Calculations on Sn₃O₂ (space group P4/nmm) with r2SCAN+rVV10 yield a formation energy from the elements of -1.04 eV atom⁻¹.
With r²SCAN, we obtain for RhPdCu₂ (space group Fm-3m) an atomic volume of 13.0 Å^3/atom.
With r²SCAN, we obtain for SrTh₂H₆ (space group Immm) a net spin moment of 0.00 Bohr magnetons per atom.
With r²SCAN, we obtain for Ba₂Fe₃CdAs₄ (space group P4/nmm) an atomic volume of 22.7 Å^3/atom.
Calculations on manganese orthogermanate (space group P-42m) with r²SCAN yield a net spin moment of 0.00 Bohr magnetons per atom.
With r2SCAN+rVV10, we obtain for InGaSe (space group P3m1) a net spin moment of 0.00 Bohr magnetons per atom.
Calculations on Fe2Pd3CuAl6 (space group P-3m1) with r²SCAN yield a largest atomic magnetic moment of 1.93 μB and a min(E_non-FM) − EFM of -38 meV per magnetic atom.
With r²SCAN, we obtain for InWO (space group P-3) a mass density of 9.89 g/cm³, an energy relative to the most stable decomposition products of 127 meV/atom, a cohesive energy (E_coh) of 5.33 eV atom⁻¹ and a density of states at the Fermi energy of 0.35 per eV per atom.
Calculations on Al2GeO5 (space group Cmcm) with HSE yield a theoretical minimum vertical gap between the valence and conduction bands of 6.11 eV, a mass density of 4.37 g/cm³ and an energy relative to the most stable decomposition products of 53 meV/atom.
With r2SCAN+U, we obtain for NiFeHfO5 (space group Pc) an atomic volume of 11.1 Å^3/atom.
With r²SCAN, we obtain for GaRuO₄ (space group P2/c) a mass density of 6.39 g/cm³, an energy relative to the most stable decomposition products of 20 meV/atom and a cohesive energy (E_coh) of 4.87 eV atom⁻¹.
With r²SCAN, we obtain for Al(AsF₆)F₂ (space group C2/m) (temperature: 600, phases: crystal) a V_cryst (AIMD, 600 K) of 12.60 Å^3/atom.
With HSE, we obtain for NH4CuF3 (space group Pna21) a theoretical minimum vertical gap between the valence and conduction bands of 4.55 eV.
Calculations on TiWO₄ (space group P2₁) with r²SCAN yield an atomic volume of 10.8 Å^3/atom.
With r²SCAN, we obtain for BeWO₃ (space group P2₁/c) a shear modulus of 145.3 GPa and a modulus of elasticity in tension of 368 GPa.
Calculations on a (001)-oriented surface of Ni₅AlP (space group P4/mmm) (spin polarization neglected) with r²SCAN yield a surface energy σ of 2.23 J/m2.